DFT results

CsKNa10As4 [C2/m] by hybrid DFT (HSE06) (remark: doubtful: it includes the strain energy of another functional's geometry) -> energy of mixing from CsNa5As2 and KNa5As2 in the Immm structure 2.536 meV/atom
AlB2-type scandium diboride [P6/mmm], Zn_Sc, 1 in 8 by DFT (PBEsol) -> substitution energy 3.6 eV
Zr4VN4 [I4/m], (101)-oriented surface, 7.6 Å film by rev-vdW-DF2 -> work function 3.4 eV
Ta5Nb4Pt [P4/mmm], (110) surface, 9.3 Å film by PET-OMat-S (machine-learned potential) -> surface energy 2.1 J/m²
Ba2SeTe [Pmmn] by DFT (PBEsol) -> bulk modulus 36 GPa
half-Heusler TiPtGe [F-43m], vanadium on the Ti site, 1 in 8 by hybrid DFT (HSE06) (remark: doubtful) -> calculated widest gap near the Fermi level 0.557 eV
CaYRh2 [P4/mmm], (110)-oriented surface, 4.8 Å film by hybrid DFT (HSE06) -> work function 3.1 eV
alpha-elemental chromium, O_i^0, 32-atom cell by r2SCAN+rVV10 -> density of states within about 0.4 eV of the Fermi level 0.729 states/eV per atom
Ti2IrSi2 [P4/mbm], Co_Ir, 1 in 8 by HISS -> density of states within about 0.4 eV of the Fermi level 0.263 states/eV per atom
SiBi3O7 [P6_3], v_O^0 (1-fold site), 44-atom cell by hybrid DFT (HSE06) -> density of states within about 0.4 eV of the Fermi level 0.270 states/eV per atom
Nb5Ru3 [P4/mmm], neutral Ru vacancy (site 2 of 2), 32-atom cell by hybrid DFT (HSE06) -> density of states within about 0.4 eV of the Fermi level 0.695 states/eV per atom
SrIrZn2 [R-3m] by SevenNet-0 (machine-learned potential) -> elastic constant C44 16.30 GPa, Poisson's ratio (Hill average) 0.396, longitudinal speed of sound in a polycrystal 3.337 km/s, transverse speed of sound in a polycrystal 1.387 km/s, elastic Debye temperature 169.2 K
NaBaHgBi [F-43m], (110)-oriented surface, 14.1 Å film by HISS+SOC -> ionization potential 3.3 eV
SrCaAg2 [P4/mmm] by DFT (PBEsol) (remark: without LO-TO splitting) -> highest zone-center phonon frequency 173 cm⁻¹
BaLaO [P4/nmm], v_O^0, 24-atom cell, from the pure elements by SevenNet-0 (machine-learned potential) -> formation energy 6.2 eV
Ti5N2 [P-1] by rev-vdW-DF2 -> density of states within about 0.4 eV of the Fermi level 0.742 states/eV per atom